Calculated properties

We ran r2SCAN+U on a Cu₂NiTeO₆(110) slab (Ibca, #73) and found that its surface energy is 1.10 J/m2.
We ran r2SCAN on a BaAu₂Bi₂(100) slab (P2₁/m, #11) and found that its surface energy is 0.45 J/m2.
When the (01-15) surface of MgInPSe (R3m) is calculated with r2SCAN+rVV10 (remark: may be polar), the surface energy is 0.97 J/m2.
We ran r2SCAN on a Ti₃AlN(023) slab (Cmcm, #63) and found that its surface energy is 2.25 J/m2.
We ran r2SCAN+rVV10 on a Bi₃SiS₆(110) slab (Cmc2₁, #36) and found that its surface energy is 0.15 J/m2.
We ran r2SCAN on an antiperovskite Ni₃CdN(310) slab (spin-unpolarized) and found that its surface energy is 1.65 J/m2.
When the (121) surface of Hf3Zn4Ga4 (Immm) is calculated with r2SCAN, the surface energy is 1.13 J/m2.
We ran r2SCAN on the (110) surface of V4MoMn (P4/mmm) and found that its surface energy is 2.47 J/m2.
When the (114) surface of ZrTi2Ga5 (I4/mmm) is calculated with r2SCAN+rVV10, the surface energy is 1.70 J/m2.
When a ZrCoAs(013) slab (Pnma, #62) is calculated with r2SCAN, the surface energy is 1.71 J/m2.
When an ordered Cd₀.₇₅Zn₀.₂₅Se(102) slab (I4̄2m, #121) is calculated with r2SCAN+rVV10, the surface energy is 0.49 J/m2.
When the (110) surface of Cu2InGaTe4 (I-4) is calculated with r2SCAN+rVV10, the surface energy is 0.48 J/m2.